Computed values

r2SCAN+rVV10 gives ZrH$_{2}$Cl$_{3}$ (P6$_{3}$/mmc, hexagonal) a real part of the dielectric constant at a wavelength of 633 nm of 1.8 and an imaginary permittivity ε″ at 633 nm of 0.14.
r²SCAN gives Mg$_{3}$HfZr$_{12}$ (P4/mmm, tetragonal) a real part of the dielectric constant at a wavelength of 633 nm of -5.8 and an imaginary permittivity ε″ at 633 nm of 22.